First-principles data

Q: What does PBE give for TiZrC₂ (P4/mmm, No. 123)?
A: The bulk modulus B is 229 GPa.

Q: What does MACE-MPA-0 (machine-learned potential) give for HgSiNSb (P3m1, No. 156)?
A: The bulk modulus B is 64 GPa.

Q: What does PBE+D3(BJ) give for arsenic pentachloride (AsCl₅) (P2₁/c, No. 14)?
A: The bulk modulus B is 6 GPa.

Task: estimate the PBE result for GeC₇ (P4̄3m, No. 215).
Answer: bulk modulus B 319 GPa

Task: estimate the MACE-MPA-0 (machine-learned potential) result for ZrTi₄N₅ (R3̄m, No. 166).
Answer: bulk modulus B 253 GPa

Task: estimate the MACE-MPA-0 (machine-learned potential) result for Fe₃PtPd₄Ni₄ (Pmm2, No. 25).
Answer: bulk modulus B 188 GPa

Q: What does r2SCAN+rVV10 give for rock-salt ZrC (Fm-3m)?
A: The bulk modulus B is 234 GPa.
Experimentally, ZrC (Fm-3m) has a bulk modulus of 209 GPa (ultrasonic).

Task: estimate the PET-OMat-S (machine-learned potential) result for PtNi6Al (P4/mmm).
Answer: bulk modulus B 195 GPa

Q: What does PBE give for Cd₂SeTe (P4̄m2, No. 115)?
A: The bulk modulus B is 40 GPa.

Q: What does PBE give for fcc gold?
A: The bulk modulus B is 167 GPa.
In experiments on Au (Fm-3m), the bulk modulus is 173.2 GPa (298 K, isothermal).

Q: What does GFN1-xTB (tight binding) give for Ga3P2As (P3m1) (on the lattice of In3P2As)?
A: The bulk modulus B is 28 GPa.

Task: estimate the PET-MAD-S 1.6 (machine-learned potential) result for GaAlPBi (Pmm2, No. 25).
Answer: bulk modulus B 57 GPa

Task: estimate the rev-vdW-DF2 result for α-HgI2 (P42/nmc).
Answer: bulk modulus B 14 GPa
When it is measured, the bulk modulus is 15.08 GPa (tetragonal, 293 K, adiabatic, Hill average from single-crystal constants, ultrasonic pulse).

Q: What does PBEsol give for In₂AlP₃ (I4̄m2, No. 119) (at the lattice parameters of In₂AlAs₃)?
A: The bulk modulus B is 43 GPa.

Q: What does PET-OMat-S (machine-learned potential) give for CoCu (Cm, No. 8)?
A: The bulk modulus B is 166 GPa.

Q: What does EAM (force field) give for TiWAl₆ (P4/mmm, No. 123) (remark: doubtful: it relaxed to a cell whose proportions differ from the given one's by over 8%)?
A: The bulk modulus B is 82 GPa.